Calculated properties

HSE06 gives a neutral O self-interstitial (Oᵢ) in LaTaN₂O (No. 57) (40-site supercell) a theoretical maximum gap around the Fermi energy of 2.399 eV and a theoretical E_LUMO − E_HOMO of 2.399 eV. In experiments on undoped LaTaN2O (perovskite), the optical gap is 2.0 eV (powder, from absorption onset wavelength, diffuse reflectance).